DFT results

Cd2Zn3S3Te2 [R3m] by DFT (r2SCAN) -> volume 25.3 Å³/atom
Hg6SeTe5 [Pmm2] by PET-MAD-S 1.6 (machine-learned potential) -> volume 34.6 Å³/atom
Ba4Y3LuO10 [Cm] by DFT-PBEsol -> volume 17.9 Å³/atom
AuPbTeF [P4/nmm], at 6 GPa by DFT (r2SCAN) -> volume 20.6 Å³/atom